With DFT (PBE), we obtain for PbAl₂TiO₆ in I-42m, no. 121 (at 15 GPa) a cell parameter a of 5.122 Å, a unit-cell edge length c of 7.354 Å, a volumetric mass density of 6.972 g/cm³, an average distance from each atom to its closest neighbor of 1.949 Å, a shortest bond length from O to its first coordination sphere of 1.838 Å and a longest O–X distance (X = first-shell neighbor) of 1.987 Å.
With PET-MAD-S 1.6 (machine-learned potential), we obtain for Ga₄AlAs₅ in I-4, no. 82 a cell volume per atom of 23 Å^3/atom.
With r2SCAN meta-GGA, we obtain for K₂AgTaS₄ in Fddd, no. 70 a calculated smallest direct gap of 2.775 eV.
With DFT (PBE), we obtain for YCd4SbO4 in P4/mmm (at 2.5 GPa) (remark: without LO-TO splitting) an ω_max(Γ) of 454 cm-1.